formula, symmetry, case, functional, surface energy [J/m²]
(110) Ti5NbCo4 surface, P4/mmm, 6.3 Å slab, PET-OMat-S (machine-learned potential), 1.76